1. hydrolytic cleavage in water of the germanium–hydrogen bond of germanium modeled as a GeH(GeH$_{3}$)$_{2}$–H cluster, no further explicit waters, etchant at 1 mol/L, direct path with no adduct: LC-ωPBE-D3(BJ)/SMD//B3LYP-D4 (remark: this method missed its lab check; the change with temperature is unreliable; ωB97M-V's barriers for Ge and SiGe are far above those from measured etch rates) log10 of the pseudo-first-order Eyring rate constant per bond in s⁻¹ at 80 °C in pure water -20.7, log10 of the pseudo-first-order Eyring rate constant per bond in s⁻¹ at 160 °C in pure water -15.3
2. aqueous cleavage of the Al-O bond of [Al(OH)3-OSi(OH)3]⁻ (a cluster model of a silicate of Al) by acid hydrolysis with H3O⁺, explicit solvation by 3 extra waters, 1 molar etchant, hydrolytic mechanism: LC-ωPBE-D3(BJ)/SMD//B3LYP-D4 (remark: this method missed its lab check; the change with temperature is unreliable; the metal has fewer neighbors than in many solids, so may react far more easily than its film; the metal may hold too few waters; ωB97M-V's barriers on metals are below measured ones; forms with a further bridge, which can be much lower, were left out) base-10 logarithm of the per-bond Eyring rate in s⁻¹ at 80 °C and an etchant concentration of 1 mol L⁻¹ 6.1, base-10 logarithm of the per-bond Eyring rate in s⁻¹ at 160 °C and an etchant concentration of 1 mol L⁻¹ 6.0
3. the aqueous cleavage of the Si-N bond of Si(NH2)2(OH)-NH2 (a cluster model of silicon nitride) by HF, 3 further explicit waters, etchant at 1 mol/L, associative path: DLPNO-CCSD(T)/CBS//B3LYP-D4 plus ωB97M-V/SMD solvation (remark: this method missed its lab check; the change with temperature is unreliable; ωB97M-V's Si-N barriers are far below those from measured etch rates) base-10 logarithm of the per-bond Eyring rate in s⁻¹ at 80 °C and an etchant concentration of 1 mol L⁻¹ 9.3
4. the aqueous cleavage of the Si-Si bond of Si(SiH3)(OH)2-SiH3 (a cluster model of silicon) by HCl, 3 further explicit waters, etchant at 1 mol/L, its parts already together, direct path with no adduct: r2SCAN-D4/SMD//B3LYP-D4 (remark: this method missed its lab check; the change with temperature is unreliable) log10(k$_{Eyring}$/s⁻¹) per bond at 80 °C with 1 mol/L pre-associated etchant -4.8
5. aq. HO$_{2}$⁻ oxidation of Si(OH)$_{3}$-SiH$_{3}$ (Si-Si bond, Si cluster model), 6 more waters included explicitly, 1 mol dm⁻³ etchant, oxidation proceeds stepwise: r2SCAN-D4/SMD//B3LYP-D4 (remark: this method missed its lab check; the change with temperature is unreliable) base-10 logarithm of the per-bond Eyring rate in s⁻¹ at 80 °C and an etchant concentration of 1 mol L⁻¹ 7.9
6. aqueous oxidation of the Ge-Ge bond of GeH(SiH3)2-GeH3 (a cluster model of SiGe) by HO2⁻, 3 more waters included explicitly, 1 mol dm⁻³ etchant, oxidation proceeds stepwise: PBE0-D3(BJ)/SMD//B3LYP-D4 (remark: this method missed its lab check; the change with temperature is unreliable; ωB97M-V's barriers for Ge and SiGe are far above those from measured etch rates) base-10 logarithm of the per-bond Eyring rate in s⁻¹ at 80 °C and an etchant concentration of 1 mol L⁻¹ -5.1
7. the aqueous cleavage of the Ta-O bond of TaO(OH)2-OTaO(OH)2 (a cluster model of Ta2O5) by acid hydrolysis with H3O⁺, no further explicit waters, etchant at 1 mol/L, hydrolysis: LC-ωPBE-D3(BJ)/SMD//B3LYP-D4 (remark: this method missed its lab check; the change with temperature is unreliable; the metal has fewer neighbors than in many solids, so may react far more easily than its film; the metal may hold too few waters; with so few waters the separated reactants lie too high, so the etchant seems too reactive; ωB97M-V's barriers on metals are below measured ones; forms with a further bridge, which can be much lower, were left out) base-10 logarithm of the per-bond Eyring rate in s⁻¹ at 80 °C and an etchant concentration of 1 mol L⁻¹ 3.8, base-10 logarithm of the per-bond Eyring rate in s⁻¹ at 160 °C and an etchant concentration of 1 mol L⁻¹ 5.4
8. aqueous cleavage of the Zn-O bond of Zn(OH)(H2O)2-OZn(OH)(H2O)2 (a cluster model of an oxide of In, Ga, Zn or Sn, such as IGZO or ITO) by acetic acid, pathway with the entering group first bound to the metal, at 1 M etchant with 3 more explicit waters: ωB97M-V/C-PCM//B3LYP-D4 (remark: this method missed its lab check; the change with temperature is unreliable; the metal has fewer neighbors than in many solids, so may react far more easily than its film; the metal may hold too few waters; ωB97M-V's barriers on metals are below measured ones; forms with a further bridge, which can be much lower, were left out) base-10 logarithm of the per-bond Eyring rate in s⁻¹ at 80 °C and an etchant concentration of 1 mol L⁻¹ 8.1
9. the aqueous cleavage of the Hf-O bond of Hf(OH)3-OTi(OH)3 (a cluster model of doped or mixed HfO2) by OH⁻, 3 further explicit waters, etchant at 1 mol/L, hydrolysis: r2SCAN-D4/SMD//B3LYP-D4 (remark: this method missed its lab check; the change with temperature is unreliable; the metal has fewer neighbors than in many solids, so may react far more easily than its film; the metal may hold too few waters; ωB97M-V's barriers on metals are below measured ones; forms with a further bridge, which can be much lower, were left out) base-10 logarithm of the per-bond Eyring rate in s⁻¹ at 80 °C and an etchant concentration of 1 mol L⁻¹ 3.1
10. aq. HO$_{2}$⁻ oxidation of SiH$_{2}$(OH)-Si(OH)$_{3}$ (Si-Si bond, Si cluster model), 3 more waters included explicitly, 1 mol dm⁻³ etchant, oxidation proceeds stepwise: PBE0-D3(BJ)/SMD//B3LYP-D4 (remark: this method missed its lab check; the change with temperature is unreliable) base-10 logarithm of the per-bond Eyring rate in s⁻¹ at 80 °C and an etchant concentration of 1 mol L⁻¹ 7.5
11. the aqueous cleavage of the Ge-Ge bond of Ge(GeH3)(OH)2-GeH3 (a cluster model of germanium) by HF with acetic acid, 3 further explicit waters, etchant at 1 mol/L, its parts already together, associative path: ωB97M-V/C-PCM//B3LYP-D4 (remark: this method missed its lab check; the change with temperature is unreliable; ωB97M-V's barriers for Ge and SiGe are far above those from measured etch rates) log10(k$_{Eyring}$/s⁻¹) per bond at 80 °C with 1 mol/L pre-associated etchant -10.2
12. silicon oxidation by aqueous H$_{2}$O$_{2}$ in the cluster approximation (Si-Si bond of Si(OH)$_{3}$-SiH$_{3}$), 1 further explicit water, etchant at 1 mol/L, multistep oxidation: DLPNO-CCSD(T)/CBS//B3LYP-D4 plus ωB97M-V/SMD solvation (remark: this method missed its lab check; the change with temperature is unreliable) base-10 logarithm of the per-bond Eyring rate in s⁻¹ at 80 °C and an etchant concentration of 1 mol L⁻¹ -5.9
13. Si–Br bond-breaking reaction of SiH$_{2}$(SiH$_{3}$)–Br, a cluster model for Si following halogen-based etching, with HF$_{2}$⁻(aq), 1 M etchant, 3 more waters treated explicitly, associative channel: DLPNO-CCSD(T)/CBS//B3LYP-D4 plus ωB97M-V/SMD solvation (remark: this method missed its lab check; the change with temperature is unreliable; rough, as its top isn't a saddle) base-10 logarithm of the per-bond Eyring rate in s⁻¹ at 80 °C and an etchant concentration of 1 mol L⁻¹ 6.4
14. aqueous cleavage of the Ge-H bond of GeH(GeH3)2-H (a cluster model of germanium) by water (helped by F⁻), microsolvated by 3 additional H2O, c(etchant) = 1 mol/L, direct path without an adduct: LC-ωPBE-D3(BJ)/SMD//B3LYP-D4 (remark: this method missed its lab check; the change with temperature is unreliable; ωB97M-V's barriers for Ge and SiGe are far above those from measured etch rates) base-10 logarithm of the per-bond Eyring rate in s⁻¹ at 80 °C and an etchant concentration of 1 mol L⁻¹ -12.6
15. the aqueous oxidation of the In-Sb bond of InCl2(H2O)-SbH2 (a cluster model of InSb) by Br2, 3 further explicit waters, etchant at 1 mol/L, one-step oxidation: ωB97M-V/C-PCM//B3LYP-D4 (remark: this method missed its lab check; the change with temperature is unreliable; rough, as its top isn't a saddle; B3LYP-D4 and ωB97M-V disagree, so the saddle may be misplaced; the metal has fewer neighbors than in many solids, so may react far more easily than its film; the metal may hold too few waters; ωB97M-V's barriers on metals are below measured ones) base-10 logarithm of the per-bond Eyring rate in s⁻¹ at 80 °C and an etchant concentration of 1 mol L⁻¹ 3.0
16. the aqueous oxidation of the Ga-P bond of Ga(OH)2(H2O)-PH2 (a cluster model of GaP) by HO2⁻, 3 further explicit waters, etchant at 1 mol/L, multistep oxidation: ωB97M-V/C-PCM//B3LYP-D4 (remark: this method missed its lab check; the change with temperature is unreliable; B3LYP-D4 and ωB97M-V disagree, so the saddle may be misplaced; probably too high, as this functional overestimates saddles with a long O-O bond; the metal has fewer neighbors than in many solids, so may react far more easily than its film; the metal may hold too few waters; ωB97M-V's barriers on metals are below measured ones) base-10 logarithm of the per-bond Eyring rate in s⁻¹ at 80 °C and an etchant concentration of 1 mol L⁻¹ -3.6
17. Si-H bond cleavage in Si(SiH$_{3}$)$_{3}$-H (Si cluster model) by aqueous HCl, 3 additional explicit water molecules, 1 M preassociated etchant, direct pathway without adduct formation: LC-ωPBE-D3(BJ)/SMD//B3LYP-D4 (remark: this method missed its lab check; the change with temperature is unreliable) log10(k$_{Eyring}$/s⁻¹) per bond at 80 °C with 1 mol/L pre-associated etchant -3.3
18. aqueous cleavage of the Ti-N bond of Ti(OH)3-NHTi(OH)3 (a cluster model of the oxidised surface of a nitride of Ti) by HO2⁻ (keeping its O-O bond), pathway with the entering group first bound to the metal, at 1 M etchant with 3 more explicit waters: PBE0-D3(BJ)/SMD//B3LYP-D4 (remark: this method missed its lab check; the change with temperature is unreliable; a lower path may exist; the metal has fewer neighbors than in many solids, so may react far more easily than its film; the metal may hold too few waters; ωB97M-V's barriers on metals are below measured ones; forms with a further bridge, which can be much lower, were left out) base-10 logarithm of the per-bond Eyring rate in s⁻¹ at 80 °C and an etchant concentration of 1 mol L⁻¹ 7.9
19. water-only wet etch step on an oxidized Hf nitride surface (cluster Hf(OH)$_{3}$-NH$_{2}$, Hf-N bond hydrolyzed), hydrolysis in pure water, 3 additional explicit water molecules: r2SCAN-D4/SMD//B3LYP-D4 (remark: this method missed its lab check; the change with temperature is unreliable; the metal has fewer neighbors than in many solids, so may react far more easily than its film; the metal may hold too few waters; ωB97M-V's barriers on metals are below measured ones) log10 of the pseudo-first-order Eyring rate constant per bond in s⁻¹ at 80 °C in pure water 5.2, log10 of the pseudo-first-order Eyring rate constant per bond in s⁻¹ at 160 °C in pure water 6.5
20. the aqueous cleavage of the Si-O bond of Si(OH)2F-OSiH3 (a cluster model of SiO2) by HCl, 3 further explicit waters, etchant at 1 mol/L, its parts already together, direct path with no adduct: PBE0-D3(BJ)/SMD//B3LYP-D4 (remark: this method missed its lab check; the change with temperature is unreliable) log10(k$_{Eyring}$/s⁻¹) per bond at 80 °C with 1 mol/L pre-associated etchant -1.9
21. reaction of Si(OH)$_{2}$F-OH with the HF$_{2}$⁻ ion in water that breaks the Si-O bond, 1 M etchant, 3 more waters treated explicitly, associative channel: DLPNO-CCSD(T)/CBS//B3LYP-D4 plus ωB97M-V/SMD solvation (remark: this method missed its lab check; the change with temperature is unreliable) base-10 logarithm of the per-bond Eyring rate in s⁻¹ at 80 °C and an etchant concentration of 1 mol L⁻¹ 6.0
22. Si-Si bond cleavage in Si(SiH$_{3}$)$_{2}$(OH)-SiH$_{3}$ (a cluster model of silicon) by OH⁻ in aqueous solution, 1 M etchant, 3 more waters treated explicitly, associative channel: LC-ωPBE-D3(BJ)/SMD//B3LYP-D4 (remark: this method missed its lab check; the change with temperature is unreliable) base-10 logarithm of the per-bond Eyring rate in s⁻¹ at 80 °C and an etchant concentration of 1 mol L⁻¹ 3.9
23. H$_{3}$PO$_{4}$-aided aqueous reaction of water with the SiGe model cluster SiH$_{2}$(GeH$_{3}$)-GeH$_{3}$ that breaks the Si–Ge bond, microsolvated by 3 additional H2O, c(etchant) = 1 mol/L, direct path without an adduct: LC-ωPBE-D3(BJ)/SMD//B3LYP-D4 (remark: this method missed its lab check; the change with temperature is unreliable; ωB97M-V's barriers for Ge and SiGe are far above those from measured etch rates) base-10 logarithm of the per-bond Eyring rate in s⁻¹ at 80 °C and an etchant concentration of 1 mol L⁻¹ -10.2, base-10 logarithm of the per-bond Eyring rate in s⁻¹ at 160 °C and an etchant concentration of 1 mol L⁻¹ -7.7
24. aqueous cleavage of the Hf-O bond of Hf(OH)3-OHf(OH)3 (a cluster model of HfO2) by oxalic acid, pathway with the entering group first bound to the metal, at 1 M etchant with 3 more explicit waters: ωB97M-V/C-PCM//B3LYP-D4 (remark: this method missed its lab check; the change with temperature is unreliable; rough, as its top isn't a saddle; the metal has fewer neighbors than in many solids, so may react far more easily than its film; the metal may hold too few waters; ωB97M-V's barriers on metals are below measured ones; forms with a further bridge, which can be much lower, were left out) base-10 logarithm of the per-bond Eyring rate in s⁻¹ at 80 °C and an etchant concentration of 1 mol L⁻¹ 0.8